First-principles data

tetragonal Ca1 Cl8 Sr1 Zn2 [#82] was studied in optB88-vdW, where its formation energy equals -2.07 eV/atom.
Within DFT (r2SCAN), monoclinic SrTiO₃ (strontium titanium oxide) [#11] is found to have a lattice constant a of 5.807 Å, a lattice constant b of 3.861 Å, a lattice constant c of 7.841 Å, a density of 3.728 g/cm³, a mean distance to the nearest neighbour of 1.951 Å and a β of the conventional cell of 111.6 °. Experimentally, SrTiO3 (Pm-3m) has a density of 5.13 g/cm³ (specific gravity).
Within DFT (PBEsol), tetragonal Cd1 S1 Se4 Zn4 [#119] is found to have a bulk modulus of 64 GPa.
Within hybrid DFT (HSE06), monoclinic Al2 Ti5 [#12] (at 6 GPa) is found to have a calculated band gap of 0.00 eV.
Within DFT (PBEsol), LaPdCuZn [R3m] (-3.6% biaxial strain in the (11-20) plane, other dimensions held) is found to have a density of states within about 0.2 eV of the Fermi level of 0.551 states/eV per atom, a mean Fermi velocity of 5.016 10⁵ m/s and a mean in-plane stress, positive in tension of -7.901 GPa.
Within DFT (r2SCAN), monoclinic Mg2 S2 Se3 Zn3 [#8] is found to have a mean distance from S to its 4 nearest neighbours of 2.397 Å.
Within hybrid DFT (HSE06), tetragonal As2 Cs1 Mg2 Na1 [#99] (remark: without LO-TO splitting) is found to have a highest zone-center phonon of 303 cm-1.
RbKNa4H6 [C2/m] was studied in DFT (PBEsol), where its electron effective mass equals 0.62 m_e.